{"compound": "BiAgZr6", "space_group": "Fmmm, No. 69", "method": "r2SCAN", "plasma frequency [eV]": 3.08, "rms Fermi velocity [×10⁵ m/s]": 2.91, "resistivity times mean free path [×10⁻¹⁶ Ω m²]": 16.0, "lowest plasma frequency [eV]": 2.16, "highest plasma frequency [eV]": 3.99, "resistivity times mean free path along best axis [×10⁻¹⁶ Ω m²]": 9.88}
{"compound": "V2EuO2F8", "space_group": "P-1, No. 2", "method": "r2SCAN+rVV10", "plasma frequency [eV]": 0.46, "rms Fermi velocity [×10⁵ m/s]": 0.38, "resistivity times mean free path [×10⁻¹⁶ Ω m²]": 93.6, "lowest plasma frequency [eV]": 0.06, "highest plasma frequency [eV]": 0.61, "resistivity times mean free path along best axis [×10⁻¹⁶ Ω m²]": 54.3}